Computed values

Task: estimate the r²SCAN+D3(BJ)+SOC result for InAl3P2Sb2 [P3m1, no. 156].
Answer: calculated smallest direct gap 0.520 eV

Q: What does rev-vdW-DF2 give for a free-standing 2D crystal of Sn3O4 [P2_1/c, no. 14] (2 layers)?
A: The calculated smallest direct gap is 2.382 eV.

Q: What does HSE06 hybrid DFT give for the (010) surface of ScAsTe [Pnma] (7.8 Å film)?
A: The calculated smallest direct gap is 0.870 eV.

Q: What does HISS give for In5GaTeSe5 [Cm, no. 8]?
A: The calculated smallest direct gap is 1.472 eV and the hole effective mass (harmonic mean over directions) is 0.306 m₀.